Simulation summary

1. the reaction NbF5* → NbF4* + F* on Si-terminated NbSi2(10-12) precovered with 5.2 I per nm², 1.53 nm² cell: harmonic transition-state theory on rev-vdW-DF2 (remark: this method missed its lab check on clean surfaces' barriers; the saddle is mainly another motion than the bond's breaking; may be too fast, as any rise to the separated fragments isn't counted) log10 k_fwd (s⁻¹) at 200 °C 7.8, log10 k_fwd (s⁻¹) at 300 °C 8.6, log10 k_fwd (s⁻¹) at 400 °C 9.1
2. amorphous SiO2 with 1.4 free OH per nm², one impact of a neutral 25 eV Xe atom, incident along the normal, on a line that passes 0.34 Å from O 0.6 Å below the top and 1.46 Å from Si 1.2 Å below the top, slab at 0 K, at the moment of the greatest force on the projectile: r2SCAN (remark: not checked against measurements; one trajectory, not a mean; a learned potential made the glass) system potential energy measured from that of the unperturbed target and the free projectile 5.08 eV
3. amorphous In-Ga-Zn oxide (In:Ga:Zn = 1:2:1), O atom (bonded to 4 In; 2.79 Å from the defect) at an O vacancy holding one H (charge +1; as H on metal; the missing O was bonded to 2 In, 1 Ga and 1 Zn; nearest metals Zn at 2.0 Å, In at 2.2 Å, In at 2.3 Å, Ga at 2.5 Å and In at 3.3 Å): r2SCAN (remark: not checked against measurements; a learned potential made the glass; without the cell's charged background, about 0.2 eV higher per unit of positive charge; with the core hole its sign may differ) O 1s XPS binding energy shift (initial-state approximation) referenced to the mean of all O sites in the defect-free film 0.42 eV, initial-state ΔBE(O 1s) vs. the same atom without the defect 0.40 eV
4. substrate-free ZrO2 film 6 cation layers thick, cut parallel to the (001) plane of the antipolar Pbca crystal, indexed on a 10.1 × 5.3 × 5.1 Å cell, with 2 × (O replaced by 2 F) on each face per 53 Å² cell: LDA on r2SCAN+rVV10 geometries (remark: not checked against measurements) specific surface energy (mean of both faces, relative to the crystal and free HF and H2O at 0 K) 0.1 J m-2, relative energy (references: monoclinic P21/c bulk, free HF and free H2O, 0 K) 47.0 meV per cation, polymorph energy of the bulk from which the slab was cut, measured from the monoclinic (P21/c) bulk 26.4 meV per cation, absolute electrostatic potential energy difference between the vacuum regions on either side of the slab 0.00 eV